DFT results

We ran PET-OMAD-S (machine-learned potential) on AgNaSc2Te4 (P4/mmm) and found that its G_VRH is 25.29 GPa, its Hill Young's modulus EH is 65.81 GPa, its C11 is 111.7 GPa, its C12 is 16.82 GPa, its C13 is 26.55 GPa and its C33 is 138.0 GPa.